First-principles data

According to r2SCAN+U, Ca4Y2Al7Cr2SiO24 (P1) has a nearest neighbours (Si–O) of 1.63 Å, a nearest neighbours (Al–O) of 1.73 Å, a nearest neighbours (Cr–O) of 1.81 Å, a nearest neighbours (Y–O) of 2.25 Å and a nearest neighbours (Ca–O) of 2.28 Å.

At the r2SCAN shifted to the HSE06 gap level, Sr2Ga2S5 (Pbca) shows an onset of direct absorption at 1 per μm of 3.81 eV, a calculated onset above band gap of 0.09 eV, an onset of direct absorption at 10 per μm of 4.38 eV, a direct absorption at 589 nm of 0.00 per μm and an efficiency of an ideal solar cell 0.5 μm thick by direct absorption of 0.3 %.